Calculated properties

MoF$_2$* → MoF* + F* on Mo(110) already carrying 6.2 × 10¹⁴ O adatoms/cm², slab cell with a surface area of 1.12 nm² by RPBE//rev-vdW-DF2 (remark: this method puts whole depositions too far uphill; the layer rearranges into a higher form than its reference, and a lower one may exist) → reaction energy with each species adsorbed separately 0.06 eV
amorphous Ta$_2$O$_5$ network, one N2 molecule, most stable location in one simulation box, center-to-nearest-atom distance in undisturbed glass: 2.55 Å, shortest contact: N···Ta 2.50 Å by PBE0-D3(BJ) on r2SCAN+rVV10 geometries (remark: not checked against measurements; a learned potential made the glass) → solution energy E$_{sol}$ (gas-phase reference, negative = bound) 0.22 eV
amorphous mixed oxide of indium, gallium and zinc in the atomic proportions 1:3:6, Zn atom (bonded to 4 O; 3.39 Å from the defect) at an O vacancy (charge 0; the missing O was bonded to 1 Ga and 3 Zn; nearest metals Zn at 1.5 Å, Ga at 1.5 Å, Zn at 2.0 Å, Zn at 2.3 Å and Zn at 3.4 Å) by r2SCAN meta-GGA (remark: not checked against measurements; a learned potential made the glass; with the core hole its sign may differ) → initial-state zinc 1s core-electron binding energy minus its mean value in the film without defects -0.03 eV, Zn 1s binding energy shift in the initial-state approximation, relative to the same atom without the defect 0.07 eV
the gas-phase dissociative ionization e⁻ + Ru(C2H4)(CO)3 → Ru(C2H4)(CO)2⁺ + CO + 2 e⁻ by PBE0-D3(BJ)//ωB97X-D3(BJ) (remark: not checked against measurements) → thermodynamic energy threshold E$_{thr}$ at 0 K 8.90 eV
SiH$_2$Cl$_2$ + SiHCl$_3$ → SiH$_2$ClSiCl$_3$ + HCl (silylation, gas phase) by PBE0-D3(BJ)//ωB97X-D3(BJ) (remark: not checked against measurements) → ΔH‡ (298 K, singlet path, vs. separated reactants) 230.0 kJ/mol
N on O's site with added H near the interface of amorphous HfO2 on amorphous In3GaZn2O8, 6.4 Å into the amorphous In3GaZn2O8 from interface 1 by HSE06 hybrid DFT (remark: one site in one model; a metastable level; the glass itself may hold the carrier; the passivant doesn't stay bonded at the defect; includes a wider rearrangement of the stack; this method missed its lab check) → E$_t$ − E$_v$ (+3/+2), a-In$_3$GaZn$_2$O$_8$ 2.00 eV, E$_t$ − E$_v$ (+2/+1), a-In$_3$GaZn$_2$O$_8$ 1.88 eV
[In(HO$_2$)$_3$(H$_2$O)$_3$] in water, octahedral, singlet, ligand bound by 3 O, protonated at O ×3; ligand, in any protonation state: peroxide by B3LYP-D4/C-PCM with no outer waters → shortest In–O(ligand) bond length 2.139 Å, longest bond length from In to the ligand's O 2.153 Å, distance from In to the nearest coordinated water oxygen 2.289 Å, longest In–O(H2O) bond 2.302 Å
otherwise H-covered (0001) surface of 4H-SiC, reaction SiCl2(g) + CH3* → CH2(SiHCl2)* (insertion in a surface bond) at a surface Si atom, adjacent Si-H group, surface supercell of 0.98 nm² by r2SCAN+rVV10 → r(Si-C), bond formed, in the product geometry 1.86 Å, r(Si-H), bond formed, in the product geometry 1.47 Å
gas-phase reaction ZrCp(NMe2)3 + NH3 → Zr(NH2)(NMe2)3 + CpH by CCSD(T)//PBE0-D3(BJ) (remark: not checked against measurements) → heat of reaction at 298 K (ΔH, negative if exothermic) 98.1 kJ/mol
otherwise H-covered Si0.75Ge0.25(001)-2×1, strained to the lattice of Si (−1.0%), reaction Ge2H6(g) → GeH3* + GeH3* (dissociative adsorption) at the two atoms of one dimer (bare Si and bare Si), 2.36 nm² cell by rev-vdW-DF2//r2SCAN+rVV10 (remark: not checked against measurements; one random arrangement of the alloy) → adsorption energy prior to reaction, negative for binding -0.51 eV, ΔE$_{rxn}$ from the separated reactants to the product -2.43 eV
amorphous mixed oxide of indium, gallium and zinc in the atomic proportions 1:1:4, O atom (bonded to 4 Zn; 3.50 Å from the defect) at interstitial H (charge -1; as H on metal; nearest metals In at 1.8 Å, In at 2.0 Å, Zn at 3.0 Å, Zn at 3.0 Å and Zn at 3.2 Å) by HSE06 on r2SCAN geometries (remark: such values missed their lab check; a learned potential made the glass; usually not the lowest form at this charge; includes a lasting rearrangement of the glass) → electric quadrupole coupling constant C_Q of the O-17 nucleus 0.90 MHz
low-density a-InGaZnO$_4$ model with ρ = 5.24 g·cm⁻³, Zn atom (bonded to 4 O; 3.43 Å from the defect) at an O vacancy holding two H (charge +2; as one H on metal and a hydroxyl; the missing O was bonded to 2 Ga and 1 Zn; nearest metals Ga at 1.7 Å, Ga at 1.9 Å, In at 4.0 Å, Ga at 4.0 Å and Zn at 4.2 Å) by HSE06 on r2SCAN geometries (remark: such values missed their lab check; a learned potential made the glass) → C_Q(⁶⁷Zn) 23.4 MHz
amorphous Ga-Zn mixed oxide with a molar Ga-to-Zn ratio of 2:1, Ga atom (neighbours O at 1.77, 1.83 and 1.83 Å; H at 1.73 Å; nearest metal Zn at 2.73 Å; 1.73 Å from the defect) at an O vacancy holding two H (charge +1; as two H on metals; the missing O was bonded to 2 Ga and 1 Zn; nearest metals Zn at 1.8 Å, Ga at 1.9 Å, Ga at 2.2 Å, Ga at 3.0 Å and Ga at 3.3 Å) by r2SCAN meta-GGA (remark: a learned potential made the glass; the structure isn't a minimum in HSE06; this form is never the stable one in HSE06) → local s spin magnetization inside the PAW sphere -0.001 electrons, n$_p$↑ − n$_p$↓ within the atomic PAW sphere 0.023 electrons, d-orbital spin population in the atom's PAW sphere 0.021 electrons
amorphous mixed oxide of indium, gallium and zinc in the atomic proportions 5:1:6, O atom (bonded to 1 Ga and 2 Zn at 1.82 to 1.95 Å), quenched structure 3, no defects by HSE06 on r2SCAN geometries (remark: such values missed their lab check; a learned potential made the glass) → electric quadrupole coupling constant C_Q of the O-17 nucleus 3.65 MHz
CHCNCH adsorbed on Al/Ir-terminated IrAl(110) by rev-vdW-DF2 → net Bader charge of the adsorbate -1.21 e, work function change upon adsorption at one adsorbate per 1.02 nm² -0.04 eV, top harmonic vibrational frequency of the adsorbed species 3002 cm⁻¹
AlCl2I(ads) → AlClI(ads) + Cl(ads) on Al-terminated Al3Ta(110) by RPBE//rev-vdW-DF2 → energy barrier for the surface reaction from the adsorbed initial state 0.36 eV, E$_a$,app (from the gas-phase reactant) -1.13 eV
WOF4 adsorbed on W(110) by rev-vdW-DF2 → shortest bond from adsorbate W to surface W 2.72 Å, nearest surface W distance from adsorbate F 2.07 Å, nearest surface W distance from adsorbate O 2.04 Å, longest W–F bond in the adsorbed species 2.19 Å, tungsten–oxygen bond length in the adsorbate 1.82 Å
amorphous In-Zn mixed oxide with a molar In-to-Zn ratio of 1:5, O atom (bonded to 4 Zn; 3.02 Å from the defect) at interstitial H (charge -1; as a hydroxyl; nearest metals Zn at 2.3 Å, Zn at 2.3 Å, Zn at 2.6 Å, Zn at 2.7 Å and Zn at 2.9 Å) by r2SCAN meta-GGA (remark: such values missed their lab check; a learned potential made the glass; it may ionize in a larger cell; metals trap two of the electrons, and in HSE06 such forms are almost never as stable as charge +1) → electric quadrupole coupling constant C_Q of the O-17 nucleus 1.54 MHz, EFG tensor asymmetry 0.46
HfZrO$_4$ (hafnium zirconium oxide) (P2$_1$), Y incorporated on the Hf sublattice ($\mathrm{Y_{Hf}}$), ordered alloy, chemical potentials referenced to the elemental phases by HSE06 hybrid DFT (remark: a hybrid suits this metal reservoir poorly; not checked against measurements) → energy of defect formation with the Fermi level at the gap centre 0.61 eV, q minimizing the formation energy E$_f$(q) at E$_F$ = E$_g$/2 above the VBM -1 e, defect formation energy at the valence band maximum (q = +1) 1.85 eV, defect formation energy at the valence band maximum (q = -1) 3.48 eV
amorphous In-Zn oxide (In:Zn = 1:1), O atom (bonded to 3 In; 3.80 Å from the defect) at an O vacancy holding two H (charge 0; as two H on metals; the missing O was bonded to 4 In; nearest metals In at 2.1 Å, In at 2.2 Å, In at 2.2 Å, In at 2.3 Å and Zn at 3.5 Å) by HSE06 on r2SCAN geometries (remark: such values missed their lab check; a learned potential made the glass) → electric quadrupole coupling constant C_Q of the O-17 nucleus 4.64 MHz
the gas-phase dissociative ionization e⁻ + C5Me5 → C10H14⁺ (SMILES C=C1C(C)=C(C)C(C)=C1C) + H + 2 e⁻, parent molecule: pentamethylcyclopentadienyl radical by CCSD(T)//ωB97X-D3(BJ) (remark: not checked against measurements) → thermodynamic energy threshold E$_{thr}$ at 0 K 9.38 eV
ligand-exchange pathway from MoOCl$_3$ + AlH$_3$ to MoH(O)Cl$_2$ + AlH$_2$Cl in the gas phase by CCSD(T)//ωB97X-D3(BJ) (remark: not checked against measurements) → heat of reaction ΔH at 298 K -80.0 kJ/mol
cleavage of the Si–N bond of the silicon nitride cluster model Si(NH$_2$)F$_2$-NHSiH$_3$ by HF in aqueous solution, 3 added explicit waters, c(etchant) = 1 mol/L, along the associative path by ωB97M-V/C-PCM//B3LYP-D4 (remark: this method missed its lab check) → G(reactant complex) − G(separated reactants) at 25 °C 30.9 kJ/mol, G(TS1) − ΣG(isolated reactants) at 25 °C (Si–F bond formation and 4 H transfers) 42.8 kJ/mol, ΔG(INT1, adduct) at 25 °C relative to separated reactants -42.9 kJ/mol, Gibbs free energy change ΔG on going from the separated reactants to the second TS (Si–O bond formation) at 25 °C -17.8 kJ/mol, Gibbs free energy of the second intermediate (adduct) relative to the separated reactants at 25 °C -28.0 kJ/mol, free energy of the third transition state (3 hydrogen transfers) relative to the isolated reactants at 25 °C -7.3 kJ/mol
Ta(NH)Br$_4$* → TaNBr$_4$* + H* on the N-terminated ε-TaN(10$\bar{1}$1) surface by harmonic transition-state theory on r2SCAN+rVV10//rev-vdW-DF2 (remark: the same calculation in rev-vdW-DF2 missed its lab check on barriers) → decadic logarithm of the forward rate coefficient in s⁻¹ at 200 °C 3.1, decadic logarithm of the forward rate coefficient in s⁻¹ at 300 °C 4.9, decadic logarithm of the forward rate coefficient in s⁻¹ at 400 °C 6.1, log10 of the reverse rate coefficient in s⁻¹ per surface site at 300 °C, for unit coverages of the reacting species -3.9
polar Pca2₁ HfO$_2$ with cation-site fractions of 12.5% Lu and 12.5% Ta, fully relaxed, single Hf$_{24}$Lu$_4$Ta$_4$O$_{64}$ SQS by HSE06 hybrid DFT (remark: not checked against measurements) → lattice parameter a 5.253 Å, lattice parameter b 5.042 Å, c lattice parameter 5.073 Å
an isolated pair of neutral Ne and Cu atoms, lowest electronic state found by scalar-relativistic r2SCAN → energy of the HOMO with the atoms 1.6 Å apart -4.23 eV, energy of the HOMO with the atoms 1.8 Å apart -4.48 eV, energy of the HOMO with the atoms 2 Å apart -4.67 eV, energy of the HOMO with the atoms 2.2 Å apart -4.81 eV, energy of the HOMO with the atoms 2.4 Å apart -4.80 eV, energy of the HOMO with the atoms 2.6 Å apart -4.83 eV
bulk ZrF4 (C2/c), etch reaction ZrF4(s) + 2 CO(g) → ZrF4(CO)2(g) by ωB97M-V//r2SCAN+rVV10 (remark: only r2SCAN+rVV10 has a lab check's verdict) → energy change of the overall reaction per etched atom 2.08 eV
a-Si$_3$N$_4$ with 4.3 NH$_2$/nm² and 4.3 NH/nm², dimethylbis(methylcyclopentadienyl)hafnium adsorbed on a full inhibitor layer of acetic acid (bound by AcOH + NH2* → C2H3O2* + NH3; 4.3 per nm²), in-plane cell area 1.16 nm² by ωB97M-V//r2SCAN+rVV10 (remark: not checked against measurements; one patch of a glass that a learned potential made; the slab has a lower form) → molecular E$_{ads}$, negative for exothermic adsorption -1.07 eV
GaP (gallium phosphide), phosphorus–gallium divacancy ($\mathrm{V_{P}}$–$\mathrm{V_{Ga}}$), charge +1, spin 1/2, about Cs symmetry, nucleus: P with 4 Ga at 2.36 to 2.38 Å, 3.84 Å from the atom with the most spin by HSE06 hybrid DFT (remark: the isotropic part lacks core polarization) → ³¹P A-tensor principal component of least magnitude 15.6 MHz, ³¹P A-tensor principal component of second-largest magnitude 16.2 MHz, strongest principal phosphorus-31 hyperfine coupling 64.0 MHz
reaction Ir(acac)* + H* → Ir* + Hacac* on Ir(111), Hacac: acetylacetone (enol), acac: acetylacetonate by rev-vdW-DF2 (remark: this method missed its lab check; only an estimate, as no saddle converged) → E$_{TS}$ − E$_{IS}$, with the reactants adsorbed separately as the initial state 1.62 eV
gas-phase electron-impact dissociative ionization Rh(CO)$_2$(NO) + e⁻ → CO⁺ + Rh(CO)(NO) + 2e⁻ by B2GP-PLYP-D3(BJ)//ωB97X-D3(BJ) (remark: not checked against measurements) → thermodynamic energy threshold E$_{thr}$ at 0 K 15.06 eV
CH$_2$C(CH$_2$)NCHC on Ni-terminated δ-Ni$_2$Si(100), axes b < a < c by rev-vdW-DF2 (remark: this method missed its lab check; the surface itself rearranges) → E$_f$ [CH$_4$(g)/NH$_3$(g)/H$_2$(g) reference] 6.13 eV